Task: estimate the r2SCAN-L result for Cd4Pd2GaAl [P-6m2] (-1.2% biaxial strain in the (0001) plane).
Answer: density of states within about 0.2 eV of the Fermi energy 0.220 states/eV per atom and average in-plane stress (σxx + σyy)/2 (tensile > 0) -2.277 GPa

Q: What does GGA-PBEsol give for Y3Pd2Mg [P4/mmm]?
A: The heat of formation is -0.60 eV/atom.

Task: estimate the r2SCAN+D3(BJ) result for C10Br8N2 [P2_1/c].
Answer: lattice constant a 6.067 Å, lattice parameter b 10.69 Å, unit-cell parameter c 12.84 Å, mass density 3.144 g cm⁻³, nearest-neighbor distance averaged over all atoms 1.583 Å and conventional unit-cell parameter β 92.86 degrees

Q: What does MS0 give for CuFeS2 [P-4m2] (remark: doubtful)?
A: The heat of formation is -0.20 eV/atom.
As measured, CuFeS2 (chalcopyrite, I-42d) has a formation enthalpy of -194.9 kJ/mol (298 K).

Task: estimate the HLE17 result for SrCuSeF [P4/nmm] (-1.5% biaxial strain in the (001) plane).
Answer: median energy of optical transitions 6.479 eV

Task: estimate the PET-MAD-S 1.6 (machine-learned potential) result for Hg2SnS2Te [I4/mmm].
Answer: heat of formation -0.12 eV/atom

Q: What does r2SCAN+D3(BJ) give for W3S5Se [P3m1]?
A: The mass density is 7.949 g cm⁻³, the nearest-neighbor distance averaged over all atoms is 2.420 Å, the lattice constant a is 3.192 Å, the unit-cell parameter c is 18.73 Å and the mean W-site bond distance (CN = 6) is 2.426 Å.

Task: estimate the vdW-DF result for ZrNi2Si2 [I4/mmm] (+2% biaxial strain in the (001) plane, other dimensions held).
Answer: density of states within about 0.2 eV of the Fermi energy 0.568 states/eV per atom

Q: What does DFT-LDA give for Co4Ni3Ga [I4/mmm] (on the lattice of Pt4Ni3Ga)?
A: The density of states within about 0.2 eV of the Fermi energy is 1.711 states/eV per atom, the electron spin polarization in an energy window around EF is -74.99 % and the largest atomic spin magnetic moment is 1.609 Bohr magnetons.

Q: What does GGA-PBEsol give for UPdBi2 [P4/nmm]?
A: The heat of formation is -0.15 eV/atom.

Task: estimate the rMS-RPBEl result for WP4 [C2/c].
Answer: volume per atom 16.2 Å3/atom

Q: What does SCAN+rVV10 give for TiWAl10 [P312] (+1.5% biaxial strain in the (0001) plane) (remark: doubtful)?
A: The magnetic moment per atom is 0.11 μB/atom.

Task: estimate the r2SCAN+rVV10 result for MnSn2O2Cl2 [C2/m] (spins parallel).
Answer: volume per atom 19.9 Å3/atom

Q: What does DFT-LDA give for Fe4CoTl5 [P4/mmm]?
A: The heat of formation is 0.65 eV/atom.

Task: estimate the DFT-LDA result for MgZnC [P4_222] (remark: doubtful: it includes the strain energy of another functional's geometry).
Answer: E − E(F-43m ordering) 92.31 meV per atom

Task: estimate the r²SCAN result for InAl3P3As [P3m1].
Answer: heat of formation -0.60 eV/atom

Task: estimate the GGA-PBEsol result for RbAuF6 [R-3m].
Answer: low-frequency dielectric constant 5.1

Q: What does PET-OMat-S (machine-learned potential) give for Pb2SnSSe2 [Imm2]?
A: The heat of formation is -0.51 eV/atom.

Q: What does r²SCAN give for BaGd2Se3 [C2/m] (+1.6% biaxial strain in the (100) plane)?
A: The volume per atom is 28.4 Å3/atom.

Task: estimate the r²SCAN result for Mn4VFeSi2N2 [I422].
Answer: density of states within about 0.2 eV of the Fermi energy 0.555 states/eV per atom, electron spin polarization in an energy window around EF -7.72 % and largest atomic spin magnetic moment 2.117 Bohr magnetons

Task: estimate the DFT-LDA result for SnGeSe2 [P4/mmm] (remark: doubtful: it includes the strain energy of another functional's geometry).
Answer: heat of formation -0.28 eV/atom

Q: What does r²SCAN give for LiAgIn2Se4 [I-4] (+2% biaxial strain in the (100) plane)?
A: The effective mass of electrons is 0.15 m₀.

Q: What does SevenNet-0 (machine-learned potential) give for TaRhCoZn [I-4m2]?
A: The B0 is 189 GPa.

Q: What does GGA-PBEsol give for Pt2Si3 [P-4c2] (on the lattice of Co2Si3)?
A: The calculated energy band gap is 0.00 eV.